First-principles data

compound  system  method  remark  result
formation of gas-phase Rh4F20 from crystalline Rh4F20  molecular crystal, SG P21/c, 2 f.u./primitive cell  r2SCAN-D4//rev-vdW-DF2  the same calculation in rev-vdW-DF2 missed its lab check on differences between like compounds; a free molecule has an imaginary mode; a free molecule's electronic state is unsure  static sublimation energy without vibrational contributions 130.0 kJ/mol; enthalpy change on sublimation at 298 K 125.5 kJ/mol; D4 dispersion contribution to the static sublimation energy 71.7 kJ/mol
the sublimation 1/2 Cu2(C11H23N2O)2(s) → CuC11H23N2O(g) (C11H23N2O has SMILES CC(C)N=C([N-]C(C)C)OC(C)(C)C)  molecular crystal, space group Pbca, 4 formula units per primitive cell  PBE0-D4//rev-vdW-DF2  the same calculation in rev-vdW-DF2 missed its lab check on differences between like compounds  static sublimation energy without vibrational contributions 290.2 kJ/mol; enthalpy change on sublimation at 298 K 283.1 kJ/mol
the sublimation 1/2 Al2(C4H7O2)2(Et)4(s) → AlC8H17O2(g) (C4H7O2 has SMILES CC(=O)C(C)[O-])  molecular crystal, space group P-1, 2 formula units per primitive cell, an ordered model of a disordered crystal  r2SCAN+rVV10//rev-vdW-DF2  the same calculation in rev-vdW-DF2 missed its lab check on differences between like compounds  static sublimation energy without vibrational contributions 152.0 kJ/mol; enthalpy of sublimation at 298 K, estimated as the static sublimation energy minus 2RT 147.0 kJ/mol
the sublimation Zn2(C7H14NS2)4(s) → Zn2(C7H14NS2)4(g) (C7H14NS2 has SMILES CCCCCCNC(=S)[S-])  molecular crystal, space group P-1, 1 formula unit per primitive cell  r2SCAN-D4//rev-vdW-DF2  the same calculation in rev-vdW-DF2 missed its lab check on differences between like compounds  static sublimation energy without vibrational contributions 325.7 kJ/mol; enthalpy of sublimation at 298 K, estimated as the static sublimation energy minus 2RT 320.8 kJ/mol; D4 dispersion contribution to the static sublimation energy 180.9 kJ/mol
sublimation Mg2(thd)2(dmamp)2(s) → Mg2(thd)2(dmamp)2(g)  P-1 molecular crystal with 1 formula unit in the primitive unit cell  r2SCAN-D4//rev-vdW-DF2  the same calculation in rev-vdW-DF2 missed its lab check on differences between like compounds  static sublimation energy without vibrational contributions 148.6 kJ/mol; enthalpy of sublimation at 298 K, estimated as the static sublimation energy minus 2RT 143.7 kJ/mol; D4 dispersion contribution to the static sublimation energy 115.4 kJ/mol
formation of gas-phase Ga2Br6 from crystalline Ga2Br6  molecular crystal, SG P21/c, 2 f.u./primitive cell  rev-vdW-DF2  this method missed its lab check on differences between like compounds; this functional's sublimation energies depend on the pseudopotentials  static sublimation energy without vibrational contributions 100.4 kJ/mol; enthalpy change on sublimation at 298 K 95.5 kJ/mol; rigid-molecule static sublimation energy (in-crystal molecular geometry) 100.8 kJ/mol; intramolecular energy change on going from the crystal conformation to the relaxed gas-phase conformation -0.4 kJ/mol
sublimation Cu2(C9H19N2O)2(s) → Cu2(C9H19N2O)2(g) (C9H19N2O has SMILES CCOC(=NC(C)C)[N-]C(C)C)  molecular crystal, SG P21/c, 2 f.u./primitive cell  PBE0-D4//rev-vdW-DF2  the same calculation in rev-vdW-DF2 missed its lab check on differences between like compounds  static sublimation energy without vibrational contributions 133.2 kJ/mol; enthalpy change on sublimation at 298 K 129.0 kJ/mol; D4 dispersion contribution to the static sublimation energy 155.2 kJ/mol
solid Ti(C5Me5)2(NH2)  molecular crystal, space group P21/c, 4 formula units per primitive cell  rev-vdW-DF2  this method missed its lab check on differences between like compounds; this functional's sublimation energies depend on the pseudopotentials  static sublimation energy without vibrational contributions 118.6 kJ/mol; enthalpy of sublimation at 298 K, estimated as the static sublimation energy minus 2RT 113.6 kJ/mol; rigid-molecule static sublimation energy (in-crystal molecular geometry) 122.5 kJ/mol; intramolecular energy change on going from the crystal conformation to the relaxed gas-phase conformation -3.9 kJ/mol
formation of gas-phase Mo2Cl10 from crystalline Mo2Cl10  molecular crystal, SG C2/m, 3 f.u./primitive cell  r2SCAN+rVV10//rev-vdW-DF2  the same calculation in rev-vdW-DF2 missed its lab check on differences between like compounds; the crystal's electronic state is unsure  static sublimation energy without vibrational contributions 132.2 kJ/mol; enthalpy change on sublimation at 298 K 127.4 kJ/mol
solid As4O6 (SMILES O1[As]2O[As]3O[As]1O[As](O2)O3)  molecular crystal, space group Fd-3m, 2 formula units per primitive cell  PBE0-D4//rev-vdW-DF2  the same calculation in rev-vdW-DF2 missed its lab check on differences between like compounds  static sublimation energy without vibrational contributions 146.2 kJ/mol; enthalpy change on sublimation at 298 K 141.7 kJ/mol; D4 dispersion contribution to the static sublimation energy 130.1 kJ/mol
solid Zr(C15H27NSi)(C5H5)(Me) (C15H27NSi has SMILES Cc1c(C)c(C)[c-]([Si](C)(C)[N-]C(C)(C)C)c1C)  molecular crystal, space group Pna21, 4 formula units per primitive cell, an ordered model of a disordered crystal  PBE0-D4//rev-vdW-DF2  the same calculation in rev-vdW-DF2 missed its lab check on differences between like compounds  static sublimation energy without vibrational contributions 103.0 kJ/mol; enthalpy of sublimation at 298 K, estimated as the static sublimation energy minus 2RT 98.1 kJ/mol; D4 dispersion contribution to the static sublimation energy 120.9 kJ/mol
sublimation Cu3(C5HF6N2)3(s) → Cu3(C5HF6N2)3(g) (C5HF6N2 has SMILES FC(F)(F)c1cc(C(F)(F)F)[n-]n1)  molecular crystal, SG P-1, 2 f.u./primitive cell  PBE0-D4//rev-vdW-DF2  the same calculation in rev-vdW-DF2 missed its lab check on differences between like compounds  static sublimation energy without vibrational contributions 147.6 kJ/mol; enthalpy change on sublimation at 298 K 142.7 kJ/mol; D4 dispersion contribution to the static sublimation energy 175.3 kJ/mol